1. Au₄Si (space group C222₁, No. 20), (110) facet, 14.0-Å-thick slab: DFT-LDA (remark: doubtful) electronic density of states near the Fermi level (within about 0.2 eV) 0.165 states/eV per atom
2. Pt₃Ni₄ (space group R3m, No. 160), (112̄0) facet, 5.3-Å-thick slab: GGA-PBEsol electronic density of states near the Fermi level (within about 0.2 eV) 1.922 states/eV per atom, near-E_F spin polarization -62.27 %, maximum site-projected spin moment 0.936 μ_B
3. Ba₂AgIn₂ (space group C2/m, No. 12): GGA-PBEsol electronic density of states near the Fermi level (within about 0.2 eV) 0.618 states/eV per atom, isotropic shear modulus μ (Hill approximation) 16.11 GPa, VRH Young's modulus 41.54 GPa, ν (Hill average) 0.289, longitudinal wave velocity of the polycrystalline aggregate 2.881 km/s, polycrystalline shear wave velocity 1.569 km/s
4. MgSc4PtCu2 (space group R-3m), (10-10) surface, 4.0 Å film: r2SCAN+D3(BJ)-ATM electronic density of states near the Fermi level (within about 0.2 eV) 1.150 states/eV per atom
5. SrRhNiSb₂ (space group P4/nmm, No. 129), (100) facet, 4.5-Å-thick slab: HLE17 electronic density of states near the Fermi level (within about 0.2 eV) 0.871 states/eV per atom
6. Zr₂RuZn (space group P4/mmm, No. 123), (110) facet, 6.9-Å-thick slab: HSE electronic density of states near the Fermi level (within about 0.2 eV) 0.537 states/eV per atom
7. HfZr2N (space group Immm), (010) surface, 8.8 Å film: v2-sregTM electronic density of states near the Fermi level (within about 0.2 eV) 0.767 states/eV per atom
8. YRh₂Ga₂ (space group P4/nmm, No. 129), (100) facet, 4.2-Å-thick slab: HISS (remark: doubtful) electronic density of states near the Fermi level (within about 0.2 eV) 0.534 states/eV per atom
9. Ni₃Cu₄ (space group C2/m, No. 12): DFT-LDA electronic density of states near the Fermi level (within about 0.2 eV) 0.808 states/eV per atom
10. BaPdZn₂ (space group Cmcm, No. 63), (110) facet, 11.8-Å-thick slab: r2SCAN+SOC electronic density of states near the Fermi level (within about 0.2 eV) 0.466 states/eV per atom
11. PtPd₄ (space group I4/m, No. 87), (110) facet, 13.0-Å-thick slab: r²SCAN electronic density of states near the Fermi level (within about 0.2 eV) 1.896 states/eV per atom
12. ZrPd6Au2 (space group C2/m): HSE electronic density of states near the Fermi level (within about 0.2 eV) 0.256 states/eV per atom
13. Hf2BN (space group Cmcm): mBEEF electronic density of states near the Fermi level (within about 0.2 eV) 0.272 states/eV per atom
14. Ba₂AgSi (space group R3m, No. 160), (112̄0) facet, 4.6-Å-thick slab: HSE (remark: doubtful) electronic density of states near the Fermi level (within about 0.2 eV) 0.550 states/eV per atom
15. Sc₃Zn₄Al₂ (space group C2/m, No. 12), (001) facet, 14.5-Å-thick slab: HSE03 electronic density of states near the Fermi level (within about 0.2 eV) 0.437 states/eV per atom
16. Rb4Hg2O (space group C2/m), (110) surface, 8.2 Å film: r²SCAN electronic density of states near the Fermi level (within about 0.2 eV) 0.498 states/eV per atom
17. rock salt SnAs (space group Fm3̄m, No. 225), (110) facet, 16.2-Å-thick slab: GGA-PBEsol electronic density of states near the Fermi level (within about 0.2 eV) 0.426 states/eV per atom
18. Ta₂VMo₃ (space group P4/mmm, No. 123), (110) facet, 8.9-Å-thick slab: GGA-PBEsol electronic density of states near the Fermi level (within about 0.2 eV) 0.898 states/eV per atom
19. Nb₆Mo₅Ge (space group Immm, No. 71), (001) facet, 6.8-Å-thick slab: HSE03 electronic density of states near the Fermi level (within about 0.2 eV) 0.947 states/eV per atom
20. Sc4ZrRh5 (space group P4/mmm): r²SCAN electronic density of states near the Fermi level (within about 0.2 eV) 0.488 states/eV per atom
21. Zr₂TiN₂ (space group C2/m, No. 12), (010) facet, 4.6-Å-thick slab: HSE electronic density of states near the Fermi level (within about 0.2 eV) 0.350 states/eV per atom
22. Y₆MnSn₂ (space group P6̄2m, No. 189), (101̄0) facet, 14.0-Å-thick slab: HSE electronic density of states near the Fermi level (within about 0.2 eV) 0.493 states/eV per atom, near-E_F spin polarization -73.36 %, maximum site-projected spin moment 4.370 μ_B
23. CuTiGe (space group Pnma, No. 62), (010) facet, 3.8-Å-thick slab: GGA-PBEsol electronic density of states near the Fermi level (within about 0.2 eV) 0.999 states/eV per atom
24. Ir5Pt (space group P4/mmm), (110) surface, 3.8 Å film: N12 (remark: doubtful) electronic density of states near the Fermi level (within about 0.2 eV) 1.928 states/eV per atom